| Compound | Space group | Method | Result |
|---|---|---|---|
| DyCoGa$_5$ | P4/mmm | r2SCAN meta-GGA | interband ε2 (0.5 eV) 35; interband ε2 (0.75 eV) 33; interband ε2 (1 eV) 28; interband ε2 (1.25 eV) 25; interband ε2 (1.5 eV) 23; interband ε2 (2 eV) 23 |
| Fe$_2$CoSn$_3$ | Cmmm | r2SCAN meta-GGA | interband ε2 (0.5 eV) 56; interband ε2 (0.75 eV) 38; interband ε2 (1 eV) 38; interband ε2 (1.25 eV) 31; interband ε2 (1.5 eV) 20; interband ε2 (2 eV) 13 |
| BiGe4Te5 | Immm | r2SCAN+rVV10 | interband ε2 (0.5 eV) 68; interband ε2 (0.75 eV) 56; interband ε2 (1 eV) 49; interband ε2 (1.25 eV) 91; interband ε2 (1.5 eV) 91; interband ε2 (2 eV) 36 |
| Zr4InGeC2 | P-6m2 | r2SCAN meta-GGA | interband ε2 (3 eV) 12; interband ε2 (5 eV) 9.9 |
| PdCuAl2 | P4/mmm | r2SCAN meta-GGA | interband ε2 (3 eV) 14; interband ε2 (5 eV) 5.7 |
| TaNi$_4$Ga | C2/m | r2SCAN meta-GGA | interband ε2 (0.5 eV) 81; interband ε2 (0.75 eV) 56; interband ε2 (1 eV) 40; interband ε2 (1.25 eV) 27; interband ε2 (1.5 eV) 21; interband ε2 (2 eV) 17 |
| Sr$_5$LaAg$_6$ | Immm | r2SCAN meta-GGA | interband ε2 (3 eV) 6.6; interband ε2 (5 eV) 4.1 |
| MgCuAl | Cmcm | r2SCAN meta-GGA | interband ε2 (3 eV) 13; interband ε2 (5 eV) 3.9 |
| rhombohedral lanthanum manganese oxide | - | r2SCAN+U | interband ε2 (0.5 eV) 3.0; interband ε2 (0.75 eV) 3.2; interband ε2 (1 eV) 4.0; interband ε2 (1.25 eV) 4.6; interband ε2 (1.5 eV) 4.3; interband ε2 (2 eV) 1.4 |
| YNiSi | I4$_1$md | r2SCAN meta-GGA | interband ε2 (0.5 eV) 53; interband ε2 (0.75 eV) 38; interband ε2 (1 eV) 35; interband ε2 (1.25 eV) 26; interband ε2 (1.5 eV) 21; interband ε2 (2 eV) 13 |
| Sm$_2$Pt$_6$P$_3$ | I4$_1$/amd | r2SCAN meta-GGA | interband ε2 (3 eV) 13; interband ε2 (5 eV) 9.0 |
| Pd$_6$ZnSb | P4/mmm | r2SCAN meta-GGA | interband ε2 (0.5 eV) 46; interband ε2 (0.75 eV) 50; interband ε2 (1 eV) 44; interband ε2 (1.25 eV) 42; interband ε2 (1.5 eV) 39; interband ε2 (2 eV) 30 |
| Bi$_2$HfF$_{11}$ | Ibam | r2SCAN meta-GGA | interband ε2 (3 eV) 0.31; interband ε2 (5 eV) 1.0 |
| BaCuAs2 | Cmcm | r2SCAN meta-GGA | interband ε2 (3 eV) 9.8; interband ε2 (5 eV) 7.7 |
| La4NiAl12 | Im-3m | r2SCAN meta-GGA | interband ε2 (0.5 eV) 73; interband ε2 (0.75 eV) 63; interband ε2 (1 eV) 37; interband ε2 (1.25 eV) 33; interband ε2 (1.5 eV) 33; interband ε2 (2 eV) 28 |
| BaIn | Pmma | r2SCAN meta-GGA | interband ε2 (0.5 eV) 15; interband ε2 (0.75 eV) 20; interband ε2 (1 eV) 25; interband ε2 (1.25 eV) 25; interband ε2 (1.5 eV) 17; interband ε2 (2 eV) 20 |
| Sc$_5$CSe$_5$ | C2/m | r2SCAN meta-GGA | interband ε2 (0.5 eV) 3.3; interband ε2 (0.75 eV) 1.3; interband ε2 (1 eV) 0.60; interband ε2 (1.25 eV) 1.5; interband ε2 (1.5 eV) 1.3; interband ε2 (2 eV) 3.9 |
| Sc$_3$Rh$_2$Zn | P4/mmm | r2SCAN meta-GGA | interband ε2 (3 eV) 8.4; interband ε2 (5 eV) 12 |
| Sc$_6$CoGa$_2$ | P-62m | r2SCAN meta-GGA | interband ε2 (3 eV) 12; interband ε2 (5 eV) 7.2 |
| NbCo5 | Cmmm | r2SCAN meta-GGA | interband ε2 (3 eV) 27; interband ε2 (5 eV) 7.9 |
| Y$_3$RhIn$_2$Al$_3$ | P-62m | r2SCAN meta-GGA | interband ε2 (0.5 eV) 40; interband ε2 (0.75 eV) 34; interband ε2 (1 eV) 25; interband ε2 (1.25 eV) 19; interband ε2 (1.5 eV) 18; interband ε2 (2 eV) 21 |
| In$_3$GaSn$_2$ | Cmmm | r2SCAN meta-GGA | interband ε2 (3 eV) 9.2; interband ε2 (5 eV) 1.9 |
| La$_3$Pd$_7$B$_2$ | R-3m | r2SCAN meta-GGA | interband ε2 (3 eV) 15; interband ε2 (5 eV) 7.8 |
| MgZrBi$_2$ | P4/mmm | r2SCAN+rVV10 | interband ε2 (0.5 eV) 47; interband ε2 (0.75 eV) 47; interband ε2 (1 eV) 46; interband ε2 (1.25 eV) 26; interband ε2 (1.5 eV) 19; interband ε2 (2 eV) 18 |